DFT results

C diffusion along the Σ9 (114)[1-10] symmetric tilt grain boundary in bcc W
functional: PBEsol
remark: the same calculation in r2SCAN missed its lab check
segregation energy from its most stable site in bulk W (negative if bound): -3.18 eV